Simulation summary

Calculations on a Ga atom (bonded to 4 O; 3.26 Å from the defect) at an O vacancy holding one H (charge +1; as H on metal; the missing O was bonded to 1 In and 3 Zn; nearest metals Zn at 1.8 Å, Zn at 2.0 Å, In at 2.2 Å, Zn at 2.6 Å and Ga at 3.3 Å) in InGaZnO₄ in the amorphous phase with HSE06 on r²SCAN geometries (remark: such values missed their lab check; a learned potential made the glass; the sign means little, as η is near 1) yield a ⁷¹Ga quadrupole coupling C_Q (eQV_zz/h) of 11.1 MHz.